DFT results

Within MACE-MPA-0 (machine-learned potential), Sr$_{3}$PbHf$_{2}$O$_{9}$ in P-3m1, no. 164 (remark: without LO-TO splitting) is found to have a highest zone-center phonon of 789 cm⁻¹.
Fe$_{5}$B$_{2}$Si in I4/mcm, no. 140 (at 6 GPa) was studied in PBEsol, where its change in volume equals -2.632 %.
CuHgF$_{5}$ in C2/m, no. 12 was studied in r²SCAN, where its density of states within about 0.2 eV of the Fermi level equals 0.213 states/eV per atom, its spin polarisation near the Fermi level equals 42.58 % and its largest spin moment on one atom equals 1.068 μB.
Within N12-SX, WO$_{3}$ (tungsten(VI) oxide) in P4/nmm, no. 129 (+1.5% shear strain between [001] and [100]) is found to have a theoretical smallest direct gap of 1.998 eV, an energy relative to the unstrained cell of 0.637 meV/atom and a shear stress of 0.982 GPa. As measured, unstrained WO3 (P21/c) has a smallest direct gap of 3.5 eV (direct optical gap, photoelectrochemical).
Ga3Cd2 in R-3m was studied in r²SCAN, where its volume equals 20.4 Å³ per atom.
Within LDA, CAtN in R3m, no. 160 (on the lattice of CIN) (remark: doubtful) is found to have a hole mass (harmonic mean over directions) of 1.020 m_e.
Within evGW0@PBEsol, Cu$_{2}$InGaSe$_{4}$ in I-4, no. 82 is found to have a theoretical smallest direct gap of 2.486 eV.
Within PBEsol, CaSc$_{2}$O$_{4}$ (calcium scandate) in Pnma, no. 62 (+4.5% uniaxial strain along [010], other dimensions held) is found to have a hole mass (harmonic mean over directions) of 1.705 m_e and a uniaxial stress, positive in tension of 13.57 GPa.
Within MACE-MPA-0 (machine-learned potential), SrLiSn in P-6m2 is found to have a formation energy of -0.53 eV per atom.
Mg$_{2}$Sc$_{2}$O$_{5}$ in P6$_{3}$/mmc, no. 194 was studied in PBEsol, where its formation energy equals -3.15 eV per atom.
Within r²SCAN+SOC, MoNiAg$_{2}$Al$_{6}$ in Amm2, no. 38 (at 3 GPa) is found to have a theoretical band gap of 0.00 eV.
C4H5F2NO2 in P21/c (at 3 GPa) was studied in r²SCAN+D3(BJ) (remark: doubtful), where its electron effective mass equals 3.76 electron masses.
MgHg$_{3}$Se$_{2}$Te$_{2}$ in Cmm2, no. 35 (on the lattice of MgCd3Se2Te2) was studied in mBJ, where its median energy of the optical transitions equals 3.865 eV.
Hg$_{3}$WN$_{4}$ in I-42m, no. 121 was studied in PBEsol, where its volume equals 15.8 Å³ per atom.
Within HSE06+D3, Se$_{2}$S in P1, no. 1 (-3.6% biaxial strain in the (001) plane, other dimensions held) is found to have a theoretical smallest direct gap of 2.302 eV, a hole mass (harmonic mean over directions) of 1.198 m_e, an energy relative to the unstrained cell of 4.210 meV/atom and a mean in-plane stress, positive in tension of -0.556 GPa.
La6AsP4Bi in C2/m was studied in HSE06 (remark: doubtful: it includes the strain energy of another functional's geometry), where its formation energy equals -1.69 eV per atom.